Calculated properties

fluorine-terminated m-ZrO2(-111) with a F surface density of 18.0 nm⁻², reaction Zr(py)2* + 4 F* → Zr vacancy + ZrF4(py)2(g) (py = pyridine) at a top Zr atom (originally bonded to 6 F; already out on the surface, 6.4 Å from its lattice site), reconstructed surface, 1.33 nm² cell / rev-vdW-DF2//r²SCAN+rVV10 (remark: not checked against measurements; crowded by its periodic images; includes a rearrangement of the surface; the surface has many rebuilt forms, and lower ones may exist; the surface is metastable, as it has a lower form) / energy cost of releasing the etch product from the surface into the gas phase: 3.20 eV
hexacoordinate site on the (01-12) face of GaF3, reaction Ga(C2H5)3* → Ga vacancy + Ga(C2H5)3(g) at a top Ga atom (originally bonded to 6 F), A = 2.01 nm² per surface cell / rev-vdW-DF2//r²SCAN+rVV10 (remark: not checked against measurements; a state may be metastable) / energy cost of releasing the etch product from the surface into the gas phase: 2.72 eV